Calculated properties

[PBE0] As2 Hg1 O6 (P3̄1m, trigonal): calculated band gap = 2.9 eV
[HSE06] PtTe₂ (platinum ditelluride), freestanding sheet: calculated band gap = 1.1 eV
[PBE+D3(BJ)] ZrSnS3Se (P3m1), -3.6% biaxial strain in the (0001) plane, other dimensions held: calculated band gap = 0.0 eV
[WC] Mo1 O9 W2 (Cmmm, orthorhombic), -1% equibiaxial strain in (010): calculated band gap = 0.3 eV
[GW (G0W0 from PBE)] ordered Si₀.₅Sn₀.₅ (P3m1, trigonal): calculated band gap = 0.8 eV
[WC] Ir1 Ni1 Ru2 (Pmm2, orthorhombic), +1.5% [100] uniaxial strain: calculated band gap = 0.0 eV
[PBE] Al1 In1 N4 Y2 (P4̄m2, tetragonal), +1% [100] uniaxial strain: calculated band gap = 0.2 eV
[r2SCAN] Co2 Fe1 Mn1 (P2/m, monoclinic): calculated band gap = 0.0 eV
[revPBE] ordered CuIn₀.₅Al₁.₅ (Fmm2, orthorhombic): calculated band gap = 0.0 eV
[PBE0] cadmium thiochromite thiospinel, +2.25% equibiaxial strain in (001): calculated band gap = 2.6 eV; vs lab value: unstrained CdCr2S4 (spinel, Fd-3m): optical gap = 1.6 eV (300 K, approximate)
[GW (G0W0 from PBE)] epsilon-iron monosilicide (remark: doubtful: the step to a band edge, which was taken from another method's bands, may not hold here): calculated band gap = 0.2 eV; vs lab value: band gap = 0.06 eV (B20, approximate value)
[HSE06] Al3 As4 P4 Sb5 (P1, triclinic) (remark: doubtful: the step to a band edge, which was taken from another method's bands, may not hold here): calculated band gap = 0.4 eV
[PBE0@PBE] Ca1 O2 Zn1 (P3m1, trigonal), +2% equibiaxial strain in (0001): calculated band gap = 4.5 eV
[PBE+D3(BJ)] ordered AlP₀.₄As₀.₆ (R3m, rhombohedral), +0.5% equibiaxial strain in (0001): calculated band gap = 1.5 eV
[PBE] Al2 Lu1 O6 Y1 (P3̄m1, trigonal): calculated band gap = 3.5 eV
[SCAN] Cu1 I1 N1 Zn1 (R3m, rhombohedral): calculated band gap = 0.0 eV
[PBE] LiMg14BiO16 (P4/mmm): calculated band gap = 2.4 eV
[HSE06@PBE] ordered Hf₀.₅Zr₀.₅O₂ (P4̄m2, tetragonal), sheared by +4.5% between the [001] and [110] axes: calculated band gap = 6.3 eV
[GW (G0W0 from PBEsol)] Cd1 Se1 Te1 Zn1 (P3m1, trigonal), -4.5% [11̄00] uniaxial strain: calculated band gap = 1.1 eV
[HSE06@PBE] ordered MgS₀.₅Se₀.₅ (P4/mmm, tetragonal): calculated band gap = 3.1 eV
[PBEsol] 6H-ZnS (P63mc), -0.8% biaxial strain in the (0001) plane: calculated band gap = 2.1 eV; vs lab value: unstrained ZnS (6H, P63mc): band gap = 3.84 eV
[WC] tetragonal tungsten silicide (I4/mmm, tetragonal), -2.4% equibiaxial strain in (001): calculated band gap = 0.0 eV; vs lab value: WSi2 (hexagonal, P6222): band gap = 0.4 eV (film, thermal gap from intrinsic region above 800 K, metastable phase, sheet resistivity vs temperature)
[r2SCAN] SnO2 (P6422): calculated band gap = 2.6 eV; vs lab value: SnO2 (P42/mnm): band gap = 3.54 eV
[HSE06@PBE] Mo2 Se3 Te5 W2 (P3m1, trigonal), +2% strain along [0001], no Poisson relaxation: calculated band gap = 0.9 eV